DFT results

Within r2SCAN+rVV10, K2TcBr6 in Fm-3m is found to have a principal component of the electric field gradient at the potassium site of 0.00 ×10²¹ V/m², a principal component of the electric field gradient at the technetium site of -0.029 ×10²¹ V/m², an asymmetry parameter of the electric field gradient at Tc of 0.00, a Tc quadrupolar coupling magnitude of 0.091 MHz, a highest nuclear quadrupole resonance frequency of technetium of 0.015 MHz and a principal component of the electric field gradient at the bromine site of 30.4 ×10²¹ V/m².
La5Sn2P2 in Cmce was studied in r2SCAN+rVV10, where its principal component of the electric field gradient at the tin site equals 14.8 ×10²¹ V/m², its asymmetry parameter of the electric field gradient at Sn equals 0.32, its principal component of the electric field gradient at the phosphorus site equals -2.09 ×10²¹ V/m² and its asymmetry parameter of the electric field gradient at P equals 0.75.
LiLaSnTe$_3$ in No. 11 was studied in r2SCAN+rVV10, where its principal component of the electric field gradient at the lithium site equals 0.036 ×10²¹ V/m², its asymmetry parameter of the electric field gradient at Li equals 0.87, its Li quadrupolar coupling magnitude equals 0.035 MHz, its highest nuclear quadrupole resonance frequency of lithium equals 0.020 MHz, its principal component of the electric field gradient at the lanthanum site equals 5.56 ×10²¹ V/m² and its asymmetry parameter of the electric field gradient at La equals 0.59.
Within r2SCAN, KBa$_2$Bi$_2$O$_7$ in No. 107 is found to have a principal component of the electric field gradient at the potassium site of -0.69 ×10²¹ V/m², an asymmetry parameter of the electric field gradient at K of 0.00, a K quadrupolar coupling magnitude of 1.01 MHz and a highest nuclear quadrupole resonance frequency of potassium of 0.504 MHz.
Within r2SCAN+U+rVV10, Rb$_2$WCl$_6$ in No. 12 is found to have a principal component of the electric field gradient at the rubidium site of 0.61 ×10²¹ V/m², an asymmetry parameter of the electric field gradient at Rb of 0.13, a Rb quadrupolar coupling magnitude of 1.96 MHz, a highest nuclear quadrupole resonance frequency of rubidium of 0.985 MHz, a principal component of the electric field gradient at the tungsten site of 29.9 ×10²¹ V/m² and an asymmetry parameter of the electric field gradient at W of 0.46.
Within r2SCAN+U, Pu$_2$BrCl$_4$ in No. 166 is found to have a principal component of the electric field gradient at the bromine site of 17.5 ×10²¹ V/m², an asymmetry parameter of the electric field gradient at Br of 0.00, a Br quadrupolar coupling magnitude of 131 MHz and a highest nuclear quadrupole resonance frequency of bromine of 65.5 MHz.
Ca8AuSn2 in C2/m was studied in r2SCAN, where its principal component of the electric field gradient at the tin site equals 6.32 ×10²¹ V/m² and its asymmetry parameter of the electric field gradient at Sn equals 0.80.
Within r2SCAN+rVV10, Cd$_2$PtI$_8$ in No. 12 is found to have a principal component of the electric field gradient at the cadmium site of 7.22 ×10²¹ V/m² and an asymmetry parameter of the electric field gradient at Cd of 0.33.